At the r2SCAN+rVV10 level, Sr$_{2}$As (strontium arsenide) (R$\bar{3}$m, No. 166) (remark: the magnetic order is undecided) shows a magnetization M of 0.3 Bohr magnetons per atom.

At the r2SCAN+DMFT at 600 K with a fixed double counting level, Nb3V2Te4 (C2/m) (double counting: fixed, bands: r2scan, kelvin: 600) shows a smaller of the magnetic-ion shares of the valence and conduction band edge states in DMFT, taken as 0 when no gap exists or a wide band sets it of 0.00 %.

At the r2SCAN+U level, Ba2NiSeO6 (R-3m) shows a max. atomic moment of 1.66 μ_B, a magnetisation μ$_{0M}$ of 0.00 T and an energy by which FM order is favored over the best competing order of -20 meV per magnetic atom.

At the r2SCAN+U+rVV10 level, Cu3Cr2F17 (P-1) shows a density ρ of 3.92 g cm⁻³ and a signed distance to the hull of all other phases (positive above) of 33 meV/atom.

According to r²SCAN, La$_{2}$FeSi$_{4}$ (lanthanum iron silicide) (Amm2, No. 38) has a magnetization M of 0.0 Bohr magnetons per atom.

At the r2SCAN+rVV10 level, Cu$_{2}$KCl$_{4}$F (P$\bar{1}$, No. 2) shows an average volume per atom of 21 A^3/atom.

According to PBEsol+DMFT at 600 K with a fixed double counting, V$_{2}$TaHf$_{2}$Mg$_{4}$N$_{9}$ (C2/m, No. 12) (double counting: fixed, bands: pbesol, kelvin: 600) has a smaller of the magnetic-ion shares of the valence and conduction band edge states in DMFT, taken as 0 when no gap exists or a wide band sets it of 0.00 %.

At the r²SCAN level, ZrRu2O6 (P-31m) shows a magnetization M of 0.0 Bohr magnetons per atom.